Simulation summary

## BaCoS2 (space group P-1)
r2SCAN results
45 component of the elastic stiffness tensor in Voigt notation: 0.2 GPa
46 component of the elastic stiffness tensor in Voigt notation: 0.1 GPa
56 component of the elastic stiffness tensor in Voigt notation: -0.4 GPa

## ZrIr2In7 (space group I4/mmm)
r2SCAN results
absorption cross section per unit volume of a small sphere in water from 400 to 700 nm: 15 μm²/μm³
absorption cross section per unit volume of a small sphere in water from 700 to 1350 nm: 6.5 μm²/μm³

## GdCu3(OH)6Cl3 (space group P-3m1)
r2SCAN results
modulus of rigidity: 28.0 GPa
E-modulus: 73.4 GPa
Poisson's ratio σ: 0.31
crystallographic density D_x: 4.11 g cm⁻³
incompressibility K: 64.2 GPa
universal elastic anisotropy (A_U): 0.91

## CsK2CuO2 (space group I4/mmm)
HSE06 results
calculated energy band gap: 2.9 eV

## ScZr6In (space group P-6m2)
r2SCAN results
atomic volume: 23 Å³ per atom

## La4IrTe3 (space group Cmmm)
r²SCAN+rVV10 results
ε″ (interband, 0.5 eV): 35
ε″ (interband, 0.75 eV): 15
ε″ (interband, 1 eV): 6.0
ε″ (interband, 1.25 eV): 3.6
ε″ (interband, 1.5 eV): 4.9
ε″ (interband, 2 eV): 3.9

## Cs2Mg2Po3 (space group C2/m)
r²SCAN+rVV10 results
m*_DOS (electrons): 0.19 m₀
effective density of states at the conduction band edge at 300 K: 2.1e+18 cm⁻³
energy separation between the two lowest conduction bands: 1.00 eV
hole effective mass: 1.1 m₀
hole DOS effective mass: 1.9 m₀
VB effective density of states at 300 K: 6.5e+19 cm⁻³

## Ca3BiAs (space group Pmmn)
r²SCAN+rVV10 results
V_zz(Bi): -22.8 ×10²¹ V/m²
electric field gradient asymmetry η at the bismuth nucleus: 0.18
modulus of the bismuth nuclear quadrupole coupling e²Qq/h: 233 MHz
frequency of the uppermost Bi NQR line: 38.7 MHz
V_zz(As): -2.57 ×10²¹ V/m²
electric field gradient asymmetry η at the arsenic nucleus: 0.96